Simulation summary

an extra Rh atom in amorphous MgSiO3, charge -1, Fermi level at mid-gap, mean over cells' lowest sites
functional: DD-PBE0 on r2SCAN geometries
remark: not checked against measurements; a learned potential made the glass
solution energy (against a free Rh atom): 0.14 eV

amorphous multicomponent oxide with In, Ga and Zn cations in a mole ratio of 1:2:1, O atom (neighbours Ga at 1.75 Å (which has 3 O), Zn at 1.98 Å (4 O), In at 2.25 Å (6 O); 3.41 Å from the defect) at an O vacancy (charge +2; the missing O was bonded to 2 In and 1 Ga; nearest metals Ga at 2.4 Å, In at 2.4 Å, In at 2.4 Å, Zn at 3.0 Å and In at 3.6 Å)
functional: r2SCAN meta-GGA
remark: such values missed their lab check; a learned potential made the glass
quadrupole coupling C_Q of ¹⁷O: -5.16 MHz
field-gradient asymmetry η: 0.83

otherwise clean (110)-oriented GaAs surface, reaction C2H5* + H* → C2H6(g) (recombinative desorption) at two bonded surface atoms (Ga-C2H5 and As-H), in-plane supercell area 1.35 nm²
functional: HSE06-D3(BJ)//r2SCAN+rVV10
remark: r2SCAN+rVV10 missed its lab check on barriers; a higher saddle may lie on the way
activation barrier: 1.55 eV
reverse barrier (from the adsorbed products): 1.93 eV

bare InP(110) surface, C atom (bonded to O and 2 C, and to P of the surface) of intact adsorbed hexafluoroacetylacetone (enol), coverage = 0.68/nm2
functional: r2SCAN on r2SCAN+rVV10 geometries
Bader charge of C (ground state): 0.42 e
Bader charge of C (with the core hole, counting its charge): -0.60 e
adsorbate's gain of Bader electrons with the core hole (which overstates the charge transfer): 0.62

Al2O3 on In0.5Ga0.5As(001) with cation termination, In atom (bonded to 2 O at 2.15 to 2.21 Å and 2 As at 2.58 to 2.61 Å; 3.1 Å from the defect's centre; 0.6 Å into the In0.5Ga0.5As from the interface) at an O vacancy (charge +2; at the interface) in a stack
functional: HSE06 hybrid DFT
remark: one small model of the interface; the alloy is an ordered stand-in
intrinsic-atomic-orbital (IAO) charge of In (ground state): 0.76 e

gas-phase ion-pair formation e⁻ + Sn(vinyl)3 → Sn(vinyl)2⁺ + C2H3⁻ + e⁻
functional: CCSD(T)//ωB97X-D3(BJ)
remark: not checked against measurements
thermochemical threshold energy at 0 K: 9.04 eV

alpha-Al2O3 (space group R-3c), Hf on Al's site next to interstitial H, charge +1, spin 1/2, about C1 symmetry, nucleus: O with 3 Al at 1.85 to 2.00 Å and 1 Hf at 1.99 Å, 2.33 Å from the atom with the most spin
functional: DD-PBE0 on HSE06 geometries
remark: this charge is never the stable one
isotropic ¹⁷O hyperfine coupling a: -3.87 MHz
axial ¹⁷O hyperfine coupling b (A∥ = a + 2b): -4.13 MHz
quadrupole coupling eQVzz/h of ¹⁷O: 2.40 MHz
net spin on the atom (in its Voronoi cell): 0.021 electrons

beta-Ga2O3, pair made of O-site S and O-site S, charge +2, on the O site with 3 Ga at 1.84 to 1.94 Å, atom: O with 4 Ga at 1.90 to 2.09 Å, 3.0 Å from the defect
functional: HSE06 ΔSCF on r2SCAN geometries
remark: such values missed their lab check
core-level O 1s binding-energy shift (relative to the same site in the perfect crystal): 0.80 eV
core-level O 1s binding-energy shift (relative to the mean over O's sites in the perfect crystal): 0.90 eV

low-density non-crystalline InGaZnO4 (mass density 4.75 g/cm³), O atom (bonded to 3 Ga; 2.52 Å from the defect) at an O vacancy holding one H (charge +1; as H on metal; the missing O was bonded to 2 In and 1 Ga; nearest metals Ga at 1.7 Å, In at 2.2 Å, In at 2.3 Å, Ga at 3.0 Å and Zn at 3.1 Å)
functional: LAK on r2SCAN geometries
remark: such values missed their lab check; a learned potential made the glass
quadrupole coupling C_Q of ¹⁷O: 5.53 MHz

a-SiO2 with an areal Si-CH3 density of 4.1 per nm², one impact of a neutral 15 eV Ar atom, incidence along the normal, b = 1.28 Å to H at height 1.7 Å above the top and b = 1.40 Å to C at height 0.8 Å above the top, aimed 0.1 Å from the highest Si atom, slab at 0 K, depths referenced to the host's highest atom, positive below, negative above
functional: r2SCAN molecular dynamics
remark: the total energy wasn't well conserved; one trajectory, not a mean; a learned potential made the glass
gain in potential energy (at 1.3 fs): -0.01 eV
gain in potential energy (at 8.8 fs): 0.06 eV
gain in potential energy (at 16.3 fs): 0.50 eV
gain in potential energy (at 23.8 fs): 1.49 eV
gain in potential energy (at 32.8 fs): 2.96 eV
gain in potential energy (at 44.8 fs): 7.77 eV

hexagonal La2O3 (space group No. 164), La-site Mn, charge -1, spin 5/2, about C3v symmetry, nucleus: Mn with 4 O at 2.08 to 2.15 Å, part of the defect and with the most spin
functional: r2SCAN on HSE06 geometries
net spin on the atom (in its Voronoi cell): 4.593 electrons

cubic diamond (C), pair made of Al at a substitutional site and Sn at a substitutional site, q = 0, S = 1/2, approximate Cs symmetry
functional: r2SCAN on HSE06 geometries
net spin on all the Al atoms: 0.02 electrons
net spin on all the C atoms: 0.96 electrons
net spin on all the Sn atoms: 0.02 electrons

YAG (Y3Al5O12) (space group Ia-3d), As on Y's site, with the pure elements as reservoirs
functional: HSE06 hybrid DFT
remark: a hybrid suits this metal reservoir poorly; not checked against measurements
formation energy with Fermi level at valence band top (charge -2): 18.36 eV

orthorhombic NiSi (space group No. 62), single O atom in the nickel vacancy (V_Ni), shifted away from the vacancy centre,, MnP structure, 96-atom host supercell
functional: r2SCAN meta-GGA
remark: not checked against measurements
site preference energy (by which it's more stable than O off-centre on a vacant Si site, in the Si-rich limit): 1.65 eV

cubic CoSi2 (space group No. 225), vacancy-assisted Y migration, on the Co sublattice, in a pair with one Co vacancy
functional: optB86b-vdW on r2SCAN geometries
remark: not checked against measurements; activation energies built on it missed their lab check
migration barrier (in all three dimensions): 2.62 eV
top of the highest hop in which the guest moves (above the lowest guest-vacancy pair): 2.67 eV

O-doped 3C-SiC (F-43m, 7.6×10²⁰ cm⁻³, 1.56% of Si sites substituted), periodic dopants (q = 0, site sym. mm2), undoped r2SCAN cell, w/o SOC
functional: TASK on r2SCAN geometries
remark: not checked against measurements
shift on doping of the lowest level into which the valence band edge splits (minority spin): -0.030 eV
spectral weight of the lowest level into which the valence band edge splits (minority spin): 32 %
shift on doping of the second-lowest level into which the valence band edge splits (minority spin): 0.029 eV
spectral weight of the second-lowest level into which the valence band edge splits (minority spin): 31 %
shift on doping of the third-lowest level into which the valence band edge splits (minority spin): 0.145 eV
spectral weight of the third-lowest level into which the valence band edge splits (minority spin): 25 %

4H-SiC, pair made of C-site P and Si-site Ti, most stable geometry for each charge state
functional: HSE06 hybrid DFT
remark: not checked against measurements
change in formation energy at a hydrostatic volume change of -1.5% (charge +1, Fermi level at the valence band top): 331 meV
change in formation energy at a hydrostatic volume change of +1.5% (charge +1, Fermi level at the valence band top): -322 meV
change in formation energy at -2% biaxial strain in the (001) plane (charge +1, Fermi level at the valence band top): 1192 meV
change in formation energy at +2% biaxial strain in the (001) plane (charge +1, Fermi level at the valence band top): -954 meV
change in formation energy at -1% strain under uniaxial stress along [100] in the most favourable orientation (charge +1, Fermi level at the valence band top): 279 meV
change in formation energy at +1% strain under uniaxial stress along [100] in the most favourable orientation (charge +1, Fermi level at the valence band top): -180 meV

Sn at the Ru/TiN coincidence phase boundary, (0001) plane of Ru against the N-terminated (111) plane of TiN, one impurity atom per 1.01 nm², near-coincidence match of 16:13 surface cells, in-plane rotation 13.9°, misfit accommodated by straining TiN 0.3% and 0.3%
functional: r2SCAN meta-GGA
remark: this method missed its lab check; an idealized interface, with no sites tried inside the TiN
Rice-Wang change in the work of separation per solute atom (negative if embrittling) (solute on the TiN fracture surface): -2.19 eV
change in the work of separation per area (solute on the TiN fracture surface): -0.35 J/m²

hydroxylated m-ZrO2(001) at a bridging OH coverage of 7.5 nm⁻², O atom (in C4H13HfN2O; bonded to H and Hf, and to Zr of the surface) of the adsorbed product of the step O-Hf(NMe2)3* + H2O → O-Hf(NMe2)2(OH)* + HNMe2 (earlier: Hf(NMe2)4 binds at O-H and loses NMe2 as HNMe2), coverage = 0.93/nm2
functional: r2SCAN+rVV10
remark: the product may have lower forms
bond length O-H: 0.96 Å
bond length O-Hf: 2.08 Å
bond length O-Zr (to the surface): 2.25 Å
height above the adsorbate-free surface's top heavy atom: 0.9 Å

reaction AlH(CH3)2* → Al(CH3)2* + H* on Al-terminated γ-TiAl(110) precovered with 17.5 F per nm², slab cell with a surface area of 1.37 nm²
functional: rev-vdW-DF2
remark: the layer has a lower arrangement that the search missed; the barrier may be too high, as the path starts above the reactants' lowest state; the surface itself rearranges; the layer rearranges into a higher form than its reference, and a lower one may exist; the search may have missed a lower arrangement of the layer; may include a further rebuilding of the surface
Al-H distance in the transition state (breaking bond): 3.58 Å
magnitude of the transition state's imaginary frequency (rigid slab): 43 cm-1
net Bader charge on the adsorbate in the transition state: 0.27 e
zero-point correction to the forward barrier: -0.05 eV

short-circuited SrRuO3/PbTiO3/SrRuO3 (001) capacitor with a tetragonal P4mm film and RuO2-terminated electrodes, PbO-terminated film of 17 cation planes between cubic perovskite SrRuO3 electrodes strained to fit it, abrupt single-domain, a full Ca layer substituting the film's top terminal cations
functional: r2SCAN+rVV10
remark: not checked against measurements
energy difference between the polarities (polarized up minus down): -0.09 J/m²
voltage on the top electrode that makes both polarities equally stable (to first order): 0.07 V

intact C–O bond near the interface between SiO2 and 4H-SiC(1-100), 0.4 Å into the amorphous SiO2 from interface 1, total charge 0, reaction: C-O + H2O → C-OH + H-O
functional: r2SCAN meta-GGA
remark: one path at one site in one model; may include a change elsewhere in the stack; not checked against measurements
energy of the transition state relative to the neutral site alone and H2O in the gas: 2.21 eV

oxygen vacancy in amorphous indium–gallium–zinc oxide (In:Ga:Zn atomic ratio 10:1:1), averaged over 10 O sites, each coordinated by 4 In
functional: HSE06 hybrid DFT
remark: a learned potential made the glass; not checked against measurements
lowest single-hop barrier (charge +2, the vacancy moves): 0.30 eV

hydroxylated monoclinic HfO2(-111), with 2.3 terminal OH and 2.3 bridging OH per nm², band of the twist of CH2 bonded to C and Si (mixed with the rock of CH3 bonded to C; the higher in wavenumber of 2 such; one mode per cell) at the reacting site after the step O-H* + Si(nPr)Cl3 → O-Si(nPr)Cl2* + HCl, 1.3 nm² cell
functional: r2SCAN+rVV10
remark: such values missed their lab check in r2SCAN+rVV10; the product may have lower forms
harmonic wavenumber: 1241 cm-1
harmonic wavenumber with D in place of H: 1007 cm-1

single Sb-for-Ti substitution 5.1 Å under the mixed Si–Ti termination of Ti5Si3(0001)
functional: rev-vdW-DF2
height of Sb above the clean surface's top atoms: -5.11 Å
displacement of Sb from the lattice site: 0.13 Å
distance from Sb to the nearest Si: 2.75 Å
distance from Sb to the nearest Ti: 3.00 Å
Bader charge of Sb: -0.55 e
largest displacement of a host atom: 0.35 Å

the third transition state in the aqueous cleavage of the Si-O bond of SiF3-OSiH3 (a cluster model of SiO2) by H3PO4, 1 further explicit water, etchant at 1 mol/L, associative path; at this point: H transfer
functional: B3LYP-D4/C-PCM
Si-O distance (bond to the leaving group): 1.795 Å
magnitude of the imaginary frequency: 676 cm-1

tetragonal Ta (space group No. 136), interstitial C (C_i) diffusion, rate-limiting transition state for 3D diffusion, C adjacent to 5 Ta
functional: r2SCAN meta-GGA
shortest C-Ta distance: 2.01 Å
distance of C from the nearest ideal Ta site: 1.54 Å
length of C's hop: 1.68 Å

orthorhombic IrSi (space group No. 62), vacancy-assisted Y migration, substitutional on the Ir site, paired with an Ir vacancy, b < a < c setting, chemical potentials limited by the elemental phases or spontaneous vacancy formation, competing compounds neglected
functional: optB86b-vdW on r2SCAN geometries
remark: the same calculation in r2SCAN missed its lab check; the whole cell distorts, so it may depend on the cell's size; an upper bound; diffusion in real samples may be far faster
activation energy of diffusion with equilibrium vacancies (Ir-rich): 3.36 eV
activation energy of diffusion with equilibrium vacancies (Si-rich): 2.06 eV

hexafluorobutadiene adsorbed on fluorinated anatase TiO2(101), with 5.2 terminal F and 5.2 bridging F per nm², intact molecule, surface coverage 0.86 nm^-2
functional: RPBE-D3//r2SCAN+rVV10
remark: not checked against measurements; the gap nearly closes, so it's sensitive to the cell and method
adsorption energy (negative if bound): -0.29 eV

gas-phase reaction CH2CCHNCH2 → CH2CCH + CH2N
functional: ωB97M(2)//PBE0-D3(BJ)
remark: not checked against measurements
reaction enthalpy at 298 K: 271.3 kJ/mol

complex of one oxygen vacancy and 2 hydrogen atoms near the a-La2O3/a-SiO2 interface, 1.8 Å into the a-La2O3 from interface 1
functional: r2SCAN meta-GGA
remark: one site in one model; the defect moves or rebonds away from this site; a lower structure may be missing; the passivant doesn't stay bonded at the defect; an unsure charge correction; its depth differs with its charge; includes a wider rearrangement of the stack; not checked against measurements
binding energy (positive if bound) relative to 2 separate atoms of interstitial H 5.5 Å into the amorphous La2O3 (Fermi level at mid-gap of amorphous La2O3): -0.77 eV

amorphous Si3N4 with surface densities of 4.3 F per nm² and 4.3 NH per nm², O atom (bonded to 2 Si of the surface) of adsorbed atomic O, coverage = 0.86/nm2
functional: r2SCAN on r2SCAN+rVV10 geometries
remark: one small patch, and a learned potential made the glass; the surface is metastable, as it has a lower form; a bond of the surface opens
Bader charge of O (ground state): -1.63 e
Bader charge of O (with the core hole, counting its charge): -0.92 e
adsorbate's gain of Bader electrons with the core hole (which overstates the charge transfer): 0.29